Calculated properties

DFT (r2SCAN) run on RbK₂LiPb₄ (Cmcm) finished: electrons per atom (filled shells, Rb 4p) = 6.0, band centre from the valence band top (filled shells, Rb 4p) = -12.98 eV, electrons per atom (filled shells, K 3p) = 6.0, band centre from the valence band top (filled shells, K 3p) = -15.74 eV, electrons per atom (filled shells, Pb 6s) = 1.7, band centre from the valence band top (filled shells, Pb 6s) = -8.24 eV
DFT (r2SCAN) run on IrPtCuGa (F4̄3m) finished: electrons per atom (filled shells, Ir 5d) = 8.2, band centre from the Fermi level (filled shells, Ir 5d) = -2.69 eV, electrons per atom (filled shells, Pt 5d) = 9.0, band centre from the Fermi level (filled shells, Pt 5d) = -3.75 eV, electrons per atom (filled shells, Cu 3d) = 9.7, band centre from the Fermi level (filled shells, Cu 3d) = -2.54 eV
DFT (r2SCAN) run on La₂Pd₃AgAs₄ (P4̄m2) finished: electrons per atom (filled shells, La 5d) = 2.1, band centre from the Fermi level (filled shells, La 5d) = -2.94 eV, electrons per atom (filled shells, La 4f) = 0.2, band centre from the Fermi level (filled shells, La 4f) = -1.86 eV, electrons per atom (filled shells, Pd 4d) = 9.2, band centre from the Fermi level (filled shells, Pd 4d) = -3.68 eV
DFT (r2SCAN) run on LaPdSn₂ (Cmcm) finished: electrons per atom (filled shells, Sn 5s) = 1.3, band centre from the Fermi level (filled shells, Sn 5s) = -7.76 eV, electrons per atom (filled shells, Sn 5p) = 2.7, band centre from the Fermi level (filled shells, Sn 5p) = -2.89 eV